Simulation summary

formula, symmetry, case, functional, remark, magnetic moment [μB per atom]
Sc2MnAgC, "P4/mmm, #123", "ε_[001] = +1%, uniaxial", r²SCAN+rVV10, -, 0.00
NiCu3, "Pm-3m, #221", at the lattice parameters of NiPt3, DFT (r2SCAN), -, 0.00
τ-MnAl, -, -, DFT (LDA), -, 1.25
Co3Si, "Pm-3m, #221", -, BLYP, -, 0.28
BaCrNiAs2, "I-4m2, #119", at 8 GPa, hybrid DFT (HSE06), doubtful, 0.40
Sr2CrNbO6, "C2/m, #12", -, BEEF-vdW, not the ground state, 0.30
Y2Mn2CoCuGe4, "C222, #21", -, hybrid DFT (HSE06), -, 0.96
Ba2IrNiO6, Fm-3m, -, DFT (LDA), -, 0.40